[G₀W₀@HSE06] B1 calcium telluride, start: HSE06: least direct gap by G0W0 from HSE06 = 4.43 eV, excess of the least direct gap over the band gap by G0W0 from HSE06 = 1.22 eV